{"compound": "Y2Ir5InGa2", "space_group": "P4/mbm", "method": "r2SCAN", "average Bader volume of Y [Å^3]": 13.6, "average Bader volume of Ir [Å^3]": 21.4, "average Bader volume of In [Å^3]": 15.6, "average Bader volume of Ga [Å^3]": 11.0}
{"compound": "RbPaAs2O6", "space_group": "R-3", "method": "r2SCAN", "average Bader volume of Rb [Å^3]": 26.1, "average Bader volume of Pa [Å^3]": 16.1, "average Bader volume of As [Å^3]": 18.0, "average Bader volume of O [Å^3]": 17.0}
{"compound": "LaPdAl4", "space_group": "Cmcm", "method": "r2SCAN", "average Bader volume of La [Å^3]": 22.4, "average Bader volume of Pd [Å^3]": 31.8, "average Bader volume of Al [Å^3]": 15.7}
{"compound": "Ba3ScTa2O9", "space_group": "P-3m1", "method": "r2SCAN", "average Bader volume of Ba [Å^3]": 21.5, "average Bader volume of Sc [Å^3]": 8.5, "average Bader volume of Ta [Å^3]": 9.4, "average Bader volume of O [Å^3]": 13.0}
{"compound": "CaSc2MoO6", "space_group": "P1", "method": "r2SCAN+U", "average Bader volume of Ca [Å^3]": 11.6, "average Bader volume of Sc [Å^3]": 8.6, "average Bader volume of Mo [Å^3]": 11.2, "average Bader volume of O [Å^3]": 13.8}
{"compound": "YPt4Al3", "space_group": "R-3m", "method": "r2SCAN", "average Bader volume of Y [Å^3]": 15.0, "average Bader volume of Pt [Å^3]": 25.8, "average Bader volume of Al [Å^3]": 5.4}
{"compound": "Mo6Fe3RhN2", "space_group": "P21", "method": "r2SCAN", "average Bader volume of Mo [Å^3]": 13.7, "average Bader volume of Fe [Å^3]": 12.1, "average Bader volume of Rh [Å^3]": 16.7, "average Bader volume of N [Å^3]": 8.5}
{"compound": "CrFe2SnC", "space_group": "C2/m", "method": "r2SCAN", "average Bader volume of Cr [Å^3]": 10.6, "average Bader volume of Fe [Å^3]": 11.3, "average Bader volume of Sn [Å^3]": 20.4, "average Bader volume of C [Å^3]": 10.1}
{"compound": "C10H15NO2S", "space_group": "P21", "method": "r2SCAN+rVV10", "average Bader volume of C [Å^3]": 8.2, "average Bader volume of H [Å^3]": 6.5, "average Bader volume of O [Å^3]": 18.8, "average Bader volume of N [Å^3]": 17.5, "average Bader volume of S [Å^3]": 6.3}
{"compound": "NiPdGa", "space_group": "Cm", "method": "r2SCAN", "average Bader volume of Ni [Å^3]": 11.6, "average Bader volume of Pd [Å^3]": 16.0, "average Bader volume of Ga [Å^3]": 11.7}
{"compound": "Fr2EuAgF6", "space_group": "Fm-3m", "method": "r2SCAN", "average Bader volume of Fr [Å^3]": 37.6, "average Bader volume of Ag [Å^3]": 18.9, "average Bader volume of Eu [Å^3]": 15.0, "average Bader volume of F [Å^3]": 15.9}
{"compound": "GdWO4Cl", "space_group": "C2/m", "method": "r2SCAN", "average Bader volume of Gd [Å^3]": 14.5, "average Bader volume of W [Å^3]": 11.5, "average Bader volume of O [Å^3]": 16.5, "average Bader volume of Cl [Å^3]": 31.4}
{"compound": "Ta5Mn", "space_group": "Cmmm", "method": "r2SCAN", "average Bader volume of Ta [Å^3]": 17.6, "average Bader volume of Mn [Å^3]": 14.9}
{"compound": "Sc6PtAl5", "space_group": "Cmmm", "method": "r2SCAN", "average Bader volume of Sc [Å^3]": 12.0, "average Bader volume of Pt [Å^3]": 30.7, "average Bader volume of Al [Å^3]": 24.9}
{"compound": "LaPtAu", "space_group": "Imm2", "method": "r2SCAN", "average Bader volume of La [Å^3]": 20.9, "average Bader volume of Pt [Å^3]": 24.7, "average Bader volume of Au [Å^3]": 24.5}
{"compound": "ThP2S6", "space_group": "P42/m", "method": "r2SCAN+rVV10", "average Bader volume of Th [Å^3]": 20.2, "average Bader volume of P [Å^3]": 10.6, "average Bader volume of S [Å^3]": 31.0}
{"compound": "MgMnV(PO4)2F2", "space_group": "P-1", "method": "r2SCAN+U", "average Bader volume of Mg [Å^3]": 4.4, "average Bader volume of Mn [Å^3]": 9.7, "average Bader volume of V [Å^3]": 7.0, "average Bader volume of P [Å^3]": 2.8, "average Bader volume of O [Å^3]": 15.5, "average Bader volume of F [Å^3]": 13.5}
{"compound": "Ca6Tl5Sn", "space_group": "Cmmm", "method": "r2SCAN", "average Bader volume of Ca [Å^3]": 15.6, "average Bader volume of Tl [Å^3]": 41.1, "average Bader volume of Sn [Å^3]": 45.1}
{"compound": "HfRh2Au", "space_group": "P4/mmm", "method": "r2SCAN", "average Bader volume of Hf [Å^3]": 12.0, "average Bader volume of Rh [Å^3]": 16.4, "average Bader volume of Au [Å^3]": 18.3}
{"compound": "NiRhIr4", "space_group": "P4/mmm", "method": "r2SCAN", "average Bader volume of Ni [Å^3]": 9.7, "average Bader volume of Rh [Å^3]": 13.2, "average Bader volume of Ir [Å^3]": 14.6}
{"compound": "C10H16Cl6", "space_group": "C2/c", "method": "r2SCAN+rVV10", "average Bader volume of C [Å^3]": 7.7, "average Bader volume of H [Å^3]": 6.2, "average Bader volume of Cl [Å^3]": 28.9}
{"compound": "Mg2AgGa", "space_group": "P4/mmm", "method": "r2SCAN", "average Bader volume of Mg [Å^3]": 6.4, "average Bader volume of Ag [Å^3]": 30.3, "average Bader volume of Ga [Å^3]": 30.1}
{"compound": "Ca2LuSe3", "space_group": "P-3m1", "method": "r2SCAN", "average Bader volume of Ca [Å^3]": 13.7, "average Bader volume of Lu [Å^3]": 15.5, "average Bader volume of Se [Å^3]": 34.6}
{"compound": "PbCdIn2Cl6", "space_group": "P4mm", "method": "r2SCAN+rVV10", "average Bader volume of Pb [Å^3]": 24.0, "average Bader volume of Cd [Å^3]": 16.7, "average Bader volume of In [Å^3]": 37.1, "average Bader volume of Cl [Å^3]": 32.5}